First-principles data

A15 W3Si, neutral point defect V_{Si}, 32-atom cell, Si-rich
functional: hybrid DFT (HSE06)
remark: doubtful: it includes the strain energy of another functional's geometry
formation energy E_f: 3.14 eV

BaMgCu (P4/nmm), neutral point defect V_{Mg}, 24-atom cell, from the pure elements
functional: WC
remark: doubtful: it relaxed to a cell whose proportions differ from the given one's by over 8%
formation energy E_f: 1.43 eV

Hf3Rh2CuGaAl2 (Cm), neutral point defect V_{Hf} (site 2 of 2), 27-atom cell, from the pure elements
functional: r²SCAN+SOC
remark: doubtful: it includes the strain energy of another functional's geometry
formation energy E_f: 3.53 eV

NaZnSb (P4/nmm), neutral point defect Na_{i}, under -1.5% of biaxial strain in the (001) plane, 24-atom cell, from the pure elements
functional: DFT (LDA)
remark: doubtful: it includes the strain energy of another functional's geometry
formation energy E_f: 0.79 eV

La4Ge3 (I-43d), neutral H interstitial, 28-atom cell, La-rich
functional: DFT-PBEsol
formation energy E_f: -0.30 eV

Y2Co3Ge (P63/mmc), neutral Co-on-Ge antisite, 36-atom cell, from the pure elements
functional: r²SCAN+rVV10
remark: doubtful: the cells may be in different spin or electronic states, so their differences needn't come from the stated change
formation energy E_f: -0.57 eV

Hf2Zr3Sb3 (P63/mcm), neutral Sb interstitial, 32-atom cell, from the pure elements
functional: DFT (r2SCAN)
formation energy E_f: -1.27 eV

ordered Zr3Ga0.5Al0.5 (P-6m2), neutral point defect Al_{Ga}, 48-atom cell, from the pure elements
functional: SG4
remark: doubtful: it includes the strain energy of another functional's geometry
formation energy E_f: 0.18 eV

Sr2InSbO6 (C2/m), neutral Sr vacancy, 30-atom cell, from the pure elements
functional: BLYP+D3(BJ)
remark: doubtful: it includes the strain energy of another functional's geometry
formation energy E_f: 10.81 eV

TiTaNb2N4 (P4mm), neutral Ti vacancy, 32-atom cell, from the pure elements
functional: DFT-PBEsol
formation energy E_f: 2.54 eV

LaZn2GaGe (P4/nmm), neutral Ge vacancy, 40-atom cell, from the pure elements
functional: BLYP
remark: doubtful: it includes the strain energy of another functional's geometry
formation energy E_f: 0.45 eV

Zr4RuPd (P4/mmm), neutral Ru vacancy, 24-atom cell, from the pure elements
functional: optB88-vdW
remark: doubtful: it includes the strain energy of another functional's geometry
formation energy E_f: 1.80 eV

InAl5As3Sb3 (P3m1), neutral Al-on-Sb antisite (site 3 of 3), 36-atom cell, from the pure elements
functional: DFT (LDA)
remark: doubtful: it includes the strain energy of another functional's geometry
formation energy E_f: 2.42 eV

RbLaS2 (R-3m), neutral point defect V_{La}, 28-atom cell, from the pure elements
functional: DFT-PBEsol
formation energy E_f: 10.23 eV

Ag2P2O7 (C2/m), neutral point defect V_{O} (site 2 of 3), 33-atom cell, from the pure elements
functional: DFT-PBEsol
formation energy E_f: 3.03 eV

LaLuCu2O2Se2 (P4mm), neutral point defect Cu_{Lu}, 32-atom cell, from the pure elements
functional: DFT-PBEsol
formation energy E_f: 7.12 eV

Hf4MoC5 (R-3m), neutral point defect V_{Hf} (site 2 of 2), 30-atom cell, from the pure elements
functional: hybrid DFT (HSE06)
remark: doubtful: it includes the strain energy of another functional's geometry
formation energy E_f: 10.57 eV

BaAg2BSe4 (I-42m), neutral point defect V_{Ag}, 32-atom cell, from the pure elements
functional: hybrid DFT (HSE06)
remark: doubtful: it includes the strain energy of another functional's geometry
formation energy E_f: 1.12 eV

beta-KP2BiSe6, neutral point defect V_{Se} (site 6 of 6), 40-atom cell, from the pure elements
functional: r²SCAN+rVV10
formation energy E_f: 1.22 eV

Ba2Pt6SnGe (C2/m), neutral Ge interstitial, 30-atom cell, from the pure elements
functional: DFT-PBEsol
formation energy E_f: -0.21 eV

CaScAu4Al2 (R-3m), neutral point defect Sc_{Ca}, 32-atom cell, from the pure elements
functional: DFT (LDA)
remark: doubtful: it includes the strain energy of another functional's geometry
formation energy E_f: 0.35 eV

Ti6PdIn (Pm-3), neutral point defect V_{In}, 32-atom cell, from the pure elements
functional: DFT (r2SCAN)
formation energy E_f: 3.54 eV

ZrBr2Cl (Amm2), neutral Cl vacancy, 32-atom cell, from the pure elements
functional: r²SCAN+rVV10
remark: doubtful: it includes the strain energy of another functional's geometry
formation energy E_f: 4.57 eV

NaTaN2 (I-42d), neutral point defect V_{N}, 32-atom cell, from the pure elements
functional: DFT-PBEsol
formation energy E_f: 3.87 eV

Ca3Rh8In (Cm), neutral point defect Ca_{Rh} (site 4 of 4), 36-atom cell, from the pure elements
functional: rev-vdW-DF2
remark: doubtful: it includes the strain energy of another functional's geometry
formation energy E_f: 1.22 eV

HfMoFe4 (F-43m), neutral point defect Mo_{Hf}, 24-atom cell, from the pure elements
functional: DFT (r2SCAN)
remark: doubtful
formation energy E_f: 0.85 eV

YMn4Si2 (Cmmm), neutral Y interstitial, 28-atom cell, from the pure elements
functional: SCAN
remark: doubtful: it includes the strain energy of another functional's geometry
formation energy E_f: 6.92 eV

SrLaAgS2Te (Cmcm), neutral Te-on-S antisite, 36-atom cell, from the pure elements
functional: r²SCAN+SOC
remark: doubtful: it includes the strain energy of another functional's geometry
formation energy E_f: 0.86 eV

Y4O (Pm-3m), neutral Y vacancy (12-fold site), 35-atom cell, Y-rich
functional: TM
remark: doubtful: it includes the strain energy of another functional's geometry
formation energy E_f: 1.59 eV

La6PtSe3S2 (P-1), neutral point defect V_{La} (next to 2 Pt, 1 S and 3 Se), 36-atom cell, from the pure elements
functional: r²SCAN+D3(BJ)-ATM
remark: doubtful: it includes the strain energy of another functional's geometry
formation energy E_f: 3.37 eV

Mo4AlGeC2 (P-6m2), neutral N interstitial, 32-atom cell, from the pure elements
functional: DFT-PBEsol
formation energy E_f: -1.27 eV

BaCuBiAs (P4/nmm), neutral point defect V_{Bi}, 32-atom cell, from the pure elements
functional: DFT (r2SCAN)
remark: doubtful
formation energy E_f: 0.59 eV